Calculated properties

The (11-26) surface of HgZn4Se5 (space group R3m) was studied in r2SCAN+rVV10 (remark: may be polar), where its γ_surf equals 0.62 J/m2.

Within QSGW, Se2 Zn1 (space group No. 113) is found to have a calculated Eg of 2.76 eV.